DFT results

Q: What does CCSD(T)//PBE0-D3(BJ) give for the gas-phase reaction ZnH2 + NH3 → ZnH(NH2) + H2 (remark: not checked against measurements)?
A: The reaction enthalpy ΔHr at T = 298 K is -18.2 kJ mol⁻¹.